Calculated properties

antiperovskite Ti3InC in Pm-3m | PBEsol | lowest optical phonon frequency at Γ (imaginary shown as negative) 168.6 1/cm | λ 0.257 | electronic MFP λe (T = 300 K) 4.177 nm
C3 Ta1 Ti1 W1 in I4mm | PET-OMAD-S (machine-learned potential) | mean atomic volume 10 Å^3/atom
3C-silicon carbide in F-43m | r2SCAN | conduction-band effective mass 0.29 m_0; vs lab value: electron mass = 0.31 m_e (zincblende)
rock salt lutetium monosulfide in Fm-3m, -0.75% isotropic strain within the (001) plane | PBEsol | electronic DOS in a window of about ±0.2 eV centered on the Fermi energy 0.398 states/eV per atom | average electron speed at the Fermi level 9.661 10⁵ m/s | Drude plasma energy ħω_p averaged over directions 7.517 eV | basal-plane Drude plasma energy ħω_p 7.541 eV | Drude plasma energy ħω_p along the c axis 7.468 eV | bulk resistivity × MFP, directional mean 9.036 10⁻¹⁶ Ω m²